crystal & symmetry & case & theory & result & experiment \\
\hline
AuInSiTe$_4$ & I$\bar{4}$, #82 & - & r2SCAN & computed band gap 1.16 eV & - \\
zirconium nitride ZrN & P6$_3$/mmc, #194 & - & r2SCAN+rVV10 & shear modulus 161 GPa; Young's modulus 403 GPa & ZrN (cubic rocksalt, Fm-3m): shear modulus 157 GPa; ZrN (fcc, Fm-3m): Young's modulus 510 GPa \\
platinum selenide Pt$_3$Se$_4$ & R$\bar{3}$m, #166 & - & r2SCAN+D4 & magnetic moment 0.00 μB per atom & - \\
lithium palladium carbide Li$_2$PdC$_2$ & P$\bar{3}$m1, #164 & - & HSE06 & electronic permittivity 8.72; lowest optical vibration at Γ 165 cm⁻¹; highest vibration at Γ, with the longitudinal shift 1958 cm⁻¹ & - \\
AlSbO$_4$ & Cmmm, #65 & temperature: 300, grain: 20 & r2SCAN & lattice thermal conductivity along c at 300 K by the Boltzmann equation in r2SCAN 58.71 W/(m K) & - \\
WAs$_2$Te$_2$ & P3m1, #156 & - & HSE06 with spin-orbit coupling where it matters, averaged at 300 K, over all directions & mean hole mass in HSE06 0.48 mₑ & - \\
Be$_7$O$_6$S & R3, #146 & temperature: 300 & HSE06 & lattice thermal conductivity in its best direction at 300 K by the Boltzmann equation in HSE06 69.76 W/(m K); mean lattice thermal conductivity with one isotope of each element at 300 K by the Boltzmann equation in HSE06 66.24 W/(m K); share of the heat-carrying phonons' scattering that is by four-phonon collisions at 300 K by the Boltzmann equation in HSE06 3.3 %; free path beyond which half of the heat is carried at 300 K by the Boltzmann equation in HSE06 72.2 nm; lattice thermal conductivity along a at 300 K by the Boltzmann equation in HSE06 63.40 W/(m K); lattice thermal conductivity along b at 300 K by the Boltzmann equation in HSE06 63.40 W/(m K) & - \\
BiAsO$_3$ & Pna2$_1$, #33 & - & r2SCAN & electronic permittivity 4.88 & - \\
D022 TaPd$_3$ & I4/mmm, #139 & - & r2SCAN & logarithmic mean energy of the phonons that couple in r2SCAN 15.3 meV; product of λ and the phonons' mean square energy 52 meV² & - \\
hafnium niobium telluride Hf$_2$Nb$_5$Te$_2$ & I4/mmm, #139 & - & r2SCAN+rVV10 & density 9.36 g/cm³; energy above competing phases 63 meV/atom; cohesive energy 6.12 eV/atom; states at Fermi level 0.67 per eV per atom & - \\
LuOF & F$\bar{4}$3m, #216 & - & r2SCAN & magnetic moment 0.00 μB per atom & - \\
ordered InSb$_{0.125}$P$_{0.875}$ & P3m1, #156 & bands: hse06, direction: fastest, kelvin: 300, field: 100, length: 50 & ensemble Monte Carlo (on r2SCAN's valleys corrected by HSE06) & maximum drift velocity of electrons 2.33 10⁷ cm/s; field at which electrons reach 90% of their maximum velocity 7.8 kV/cm; field at the electrons' peak velocity 11 kV/cm; fall of the electrons' velocity between the field of its maximum and twice that field 26 %; drift velocity of electrons at 100 kV/cm 0.82 10⁷ cm/s; mean energy of electrons at 100 kV/cm 0.891 eV & - \\